Simulation summary

crystal	system	theory	remark	ligand uptake energy (negative = exothermic) [eV]
fluorinated monoclinic HfO2(-111), with 18.3 F per nm²	reaction Hf* + F* + C2H6(g) → Hf(C2H5)* + HF(g) at a top Hf atom (originally bonded to already come out onto the surface, 6.3 Å from its site, and has 6 F), in a rebuilt form of the surface, 1.31 nm² cell	rev-vdW-DF2//r2SCAN+rVV10	not checked against measurements; the surface has many rebuilt forms, and lower ones may exist; the surface is metastable, as it has a lower form	2.33
fluorinated m-ZrO$_2$($\bar{1}$11) with 18.0 F/nm²	reaction Zr(NMe2)3* + F* + Ga(NMe2)3(g) → Zr(NMe2)4* + GaF(NMe2)2(g) at a top Zr atom (originally bonded to already come out onto the surface, 6.4 Å from its site, and has 6 F), rebuilt surface, 1.33 nm² simulation cell	rev-vdW-DF2//r2SCAN+rVV10	not checked against measurements; a state may be metastable; includes a rearrangement of the surface; the surface has many rebuilt forms, and lower ones may exist; the surface is metastable, as it has a lower form	0.18
α-AlF$_3$(01$\bar{1}$2) + 1 AlF$_3$	reaction Al* + F* + Sn(acac)2(g) → Al(acac)* + SnF(acac)(g) at the added Al atom (originally bonded to 5 F), 1.92 nm² surface cell	RPBE//r2SCAN+rVV10	not checked against measurements; a state may be metastable	-0.05
bare a-Al$_2$O$_3$	reaction Al(CF3COO)* + CF3COOH(g) → Al(CF3COO)2* + H* (on O) at a top Al atom (originally bonded to 3 O), 1.11 nm² surface cell	r2SCAN+rVV10	not checked against measurements; one patch of a glass that a learned potential made	-3.12
fluorinated β-Ga$_2$O$_3$(010) with 11.6 F/nm²	reaction Ga(OH)2* + F* + H2O(g) → Ga(OH)3* + HF(g) at a top Ga atom (originally bonded to 3 F and 2 O), 1.37 nm² surface cell	rev-vdW-DF2//r2SCAN+rVV10	not checked against measurements; a state may be metastable; the surface is metastable, as it has a lower form	0.11
LaCl$_3$ (10$\bar{1}$0)	reaction La(acac)2* + Cl* + Hacac(g) → La(acac)3* + HCl(g) at a top La atom (originally bonded to 8 Cl), 1.96 nm² surface cell	r2SCAN+rVV10	not checked against measurements	0.24
amorphous-state HfF$_4$	reaction Hf* + F* + HCl(g) → HfCl* + HF(g) at a top Hf atom (originally bonded to 6 F), 1.39 nm² surface cell	HSE06-D3(BJ)//r2SCAN+rVV10	not checked against measurements; one site of one small amorphous model	0.10
β-ZrF$_4$($\bar{1}$11) slab	reaction ZrCl3* + F* + HCl(g) → ZrCl4* + HF(g) at a top Zr atom (originally bonded to 6 F), 1.80 nm² surface cell	ωB97M-V//r2SCAN+rVV10	not checked against measurements; a state may be metastable	0.71
MgCl$_2$ (10$\bar{1}$4)	reaction Mg* + Cl* + Hacac(g) → Mg(acac)* + HCl(g) at a top Mg atom (originally bonded to 5 Cl), 1.56 nm² surface cell	r2SCAN+rVV10	not checked against measurements	-0.13
fluorinated bixbyite In2O3(111), with 3.4 F per nm²	reaction In* + F* + CH4(g) → In(CH3)* + HF(g) at a top In atom (originally bonded to 3 O and 3 F), 1.78 nm² cell	rev-vdW-DF2//r2SCAN+rVV10	not checked against measurements; a state may be metastable	1.90
amorphous SiO2 with 4.1 F per nm²	reaction Si* + F* + CH4(g) → Si(CH3)* + HF(g) at a top Si atom (originally bonded to 3 O and 1 F), 1.45 nm² cell	r2SCAN+rVV10	not checked against measurements; one patch of a glass that a learned potential made	1.48
CaF$_2$ (111)	reaction Ca* + F* + HCl(g) → CaCl* + HF(g) at a top Ca atom (originally bonded to 7 F), 1.52 nm² surface cell	RPBE//r2SCAN+rVV10	not checked against measurements	0.01